Simulation summary

According to AFQMC on cohesion (with the RPA's size correction), high-temperature monoclinic bismuth orthophosphate has an E$_{coh}$ (AFQMC) of 4.92 eV per atom and a proportion of the cohesion energy arising from correlation effects of 46.6 %.
According to AFQMC on cohesion (with the RPA's size correction), double perovskite Ba$_2$InO$_6$Sb has an E$_{coh}$ (AFQMC) of 5.02 eV per atom and a proportion of the cohesion energy arising from correlation effects of 43.2 %.
At the AFQMC on cohesion (with the RPA's size correction) level, BaO$_3$Sr$_2$ (P$\bar{3}$m1, trigonal) shows an E$_{coh}$ (AFQMC) of 5.14 eV per atom and a proportion of the cohesion energy arising from correlation effects of 37.5 %.
According to AFQMC on cohesion (with the RPA's size correction), GeMg$_2$N$_4$Si (Pc, monoclinic) has an E$_{coh}$ (AFQMC) of 4.978 eV per atom and a proportion of the cohesion energy arising from correlation effects of 40 %.
According to AFQMC on cohesion (with the RPA's size correction), BaO$_8$Sb$_2$Sr$_2$ (R$\bar{3}$m, rhombohedral) has an E$_{coh}$ (AFQMC) of 4.86 eV per atom and a proportion of the cohesion energy arising from correlation effects of 43.9 %.
According to AFQMC on cohesion (with the RPA's size correction), β-NaFeO2-type magnesium silicon nitride has an E$_{coh}$ (AFQMC) of 5.386 eV per atom and a proportion of the cohesion energy arising from correlation effects of 37 %.
According to AFQMC on cohesion (with the RPA's size correction), In$_2$O$_6$SnZn (R3, rhombohedral) has an E$_{coh}$ (AFQMC) of 4.47 eV per atom and a proportion of the cohesion energy arising from correlation effects of 45 %.
According to AFQMC on cohesion (with the RPA's size correction), BeN$_2$Sr$_2$ (I4/mmm, tetragonal) has an E$_{coh}$ (AFQMC) of 4.243 eV per atom and a proportion of the cohesion energy arising from correlation effects of 43 %.
At the AFQMC on cohesion (with the RPA's size correction) level, NaGaTe2 (I4/mcm) shows an E$_{coh}$ (AFQMC) of 2.92 eV per atom and a proportion of the cohesion energy arising from correlation effects of 45.7 %.
According to AFQMC on cohesion (with the RPA's size correction), Al$_2$MgN$_4$Si (I$\bar{4}$2m, tetragonal) has an E$_{coh}$ (AFQMC) of 5.56 eV per atom and a proportion of the cohesion energy arising from correlation effects of 35.5 %.
At the AFQMC on cohesion (with the RPA's size correction) level, CaCd2P2 (P-3m1) shows an E$_{coh}$ (AFQMC) of 2.82 eV per atom and a proportion of the cohesion energy arising from correlation effects of 49 %.
At the AFQMC on cohesion (with the RPA's size correction) level, GaAlN2 (P3m1) shows an E$_{coh}$ (AFQMC) of 5.21 eV per atom and a proportion of the cohesion energy arising from correlation effects of 39 %.
At the AFQMC on cohesion (with the RPA's size correction) level, HgNa$_2$Se$_2$ (I4/mmm, tetragonal) shows an E$_{coh}$ (AFQMC) of 2.456 eV per atom and a proportion of the cohesion energy arising from correlation effects of 40 %.
According to AFQMC on cohesion (with the RPA's size correction), Al$_2$As$_2$BaO$_7$ (R32, rhombohedral) has an E$_{coh}$ (AFQMC) of 5.44 eV per atom and a proportion of the cohesion energy arising from correlation effects of 36.3 %.
At the AFQMC on cohesion (with the RPA's size correction) level, KRbS$_2$ (P$\bar{6}$2m, hexagonal) shows an E$_{coh}$ (AFQMC) of 3.04 eV per atom and a proportion of the cohesion energy arising from correlation effects of 40 %.
According to AFQMC on cohesion (with the RPA's size correction), GeKP (P6$_3$mc, hexagonal) has an E$_{coh}$ (AFQMC) of 3.15 eV per atom and a proportion of the cohesion energy arising from correlation effects of 51 %.